When thermal ALD of Mo on Mo(110) from MoO2I2, then Al(CH3)3 (doses: 10 Pa for 2 s then 100 Pa for 10 s, with 5 s purges) is calculated with a mean-field microkinetic model on optB88-vdW//rev-vdW-DF2 (worse than guessing on published processes) (remark: this model missed its lab check; saturation is unsure, as dense layers rebuild the surface; no growth of Mo, with solid Al2O3 favoured; that may be false, as this functional puts deposition too far uphill), the net growth per cycle (GPC) of Mo at 200 °C is 0.00 atoms/nm² and the net growth per cycle (GPC) of Mo at 400 °C is 0.025 atoms/nm².